DFT results

[the Bethe-Salpeter equation (on r2SCAN's bands)] tetragonal NaTlTc₂O₈ in I4̄, gap: HSE06: lowest singlet exciton binding energy from the Bethe–Salpeter equation = 1.369 eV, exciton singlet–triplet splitting = 344.4 meV
[the Bethe-Salpeter equation (on r2SCAN's bands)] triclinic Pb₃(PF₆)F₅ in P1, gap: HSE06: lowest singlet exciton binding energy from the Bethe–Salpeter equation = 1.307 eV, splitting between the lowest singlet and the lowest bright exciton = 0.000 meV, total oscillator strength density of the lowest-lying bright exciton = 1.30 per nm³, polarization-maximized oscillator strength of the lowest bright excitonic transition = 3.9 per nm³, exciton singlet–triplet splitting = 574.6 meV
[the Bethe-Salpeter equation (on r2SCAN's bands)] tetragonal Li₂BeP₄O₁₂ in P4̄2₁c: lowest singlet exciton binding energy from the Bethe–Salpeter equation = 1.523 eV, splitting between the lowest singlet and the lowest bright exciton = 726 meV, energy of the first non-dark singlet exciton relative to the lowest singlet = 0.000 meV, total oscillator strength density of the lowest-lying bright exciton = 0.28 per nm³, polarization-maximized oscillator strength of the lowest bright excitonic transition = 0.4 per nm³, exciton singlet–triplet splitting = 245.4 meV
[the Bethe-Salpeter equation (on r2SCAN's bands)] AuCl in Ibam, gap: HSE06: lowest singlet exciton binding energy from the Bethe–Salpeter equation = 0.370 eV, exciton singlet–triplet splitting = 327.1 meV
[the Bethe-Salpeter equation (on r2SCAN's bands)] monoclinic CsPbBr₃ in C2/m: lowest singlet exciton binding energy from the Bethe–Salpeter equation = 0.569 eV, energy of the first non-dark singlet exciton relative to the lowest singlet = 0.000 meV, exciton singlet–triplet splitting = 371.9 meV; vs lab value: CsPbBr3 (Pnma): exciton binding energy 37 meV
[the Bethe-Salpeter equation (on r2SCAN's bands)] CaBe(CO3)2 in C2, gap: HSE06: lowest singlet exciton binding energy from the Bethe–Salpeter equation = 3.109 eV, splitting between the lowest singlet and the lowest bright exciton = 1555 meV, exciton singlet–triplet splitting = 333.1 meV
[the Bethe-Salpeter equation (on r2SCAN's bands)] orthorhombic CaO₂ in Pna2₁: lowest singlet exciton binding energy from the Bethe–Salpeter equation = 2.419 eV, splitting between the lowest singlet and the lowest bright exciton = 1535 meV, energy of the first non-dark singlet exciton relative to the lowest singlet = 17 meV, total oscillator strength density of the lowest-lying bright exciton = 0.27 per nm³, polarization-maximized oscillator strength of the lowest bright excitonic transition = 0.8 per nm³, exciton singlet–triplet splitting = 1062.5 meV
[the Bethe-Salpeter equation (on r2SCAN's bands)] matlockite-type SrIF: lowest singlet exciton binding energy from the Bethe–Salpeter equation = 0.623 eV, splitting between the lowest singlet and the lowest bright exciton = 117 meV, energy of the first non-dark singlet exciton relative to the lowest singlet = 117 meV, total oscillator strength density of the lowest-lying bright exciton = 6.79 per nm³, polarization-maximized oscillator strength of the lowest bright excitonic transition = 10.2 per nm³, exciton singlet–triplet splitting = 190.3 meV
[the Bethe-Salpeter equation (on r2SCAN's bands)] tetragonal Rb₂NbSCl₅ in I4mm: lowest singlet exciton binding energy from the Bethe–Salpeter equation = 1.778 eV, splitting between the lowest singlet and the lowest bright exciton = 707 meV, total oscillator strength density of the lowest-lying bright exciton = 0.21 per nm³, polarization-maximized oscillator strength of the lowest bright excitonic transition = 0.3 per nm³, exciton singlet–triplet splitting = 234.1 meV
[the Bethe-Salpeter equation (on r2SCAN's bands)] monoclinic LaTaO₄ in P2/c: lowest singlet exciton binding energy from the Bethe–Salpeter equation = 1.021 eV, splitting between the lowest singlet and the lowest bright exciton = 127 meV, total oscillator strength density of the lowest-lying bright exciton = 0.10 per nm³, polarization-maximized oscillator strength of the lowest bright excitonic transition = 0.3 per nm³, exciton singlet–triplet splitting = 120.2 meV
[the Bethe-Salpeter equation (on r2SCAN's bands)] monoclinic K₂S₂O₇ in C2: lowest singlet exciton binding energy from the Bethe–Salpeter equation = 2.070 eV, splitting between the lowest singlet and the lowest bright exciton = 1185 meV, energy of the first non-dark singlet exciton relative to the lowest singlet = 460 meV, total oscillator strength density of the lowest-lying bright exciton = 0.11 per nm³, polarization-maximized oscillator strength of the lowest bright excitonic transition = 0.3 per nm³, exciton singlet–triplet splitting = 210.1 meV
[the Bethe-Salpeter equation (on r2SCAN's bands)] monoclinic Cs₂P₄O₁₁ in C2: lowest singlet exciton binding energy from the Bethe–Salpeter equation = 1.392 eV, splitting between the lowest singlet and the lowest bright exciton = 504 meV, total oscillator strength density of the lowest-lying bright exciton = 0.94 per nm³, polarization-maximized oscillator strength of the lowest bright excitonic transition = 2.8 per nm³, exciton singlet–triplet splitting = 251.5 meV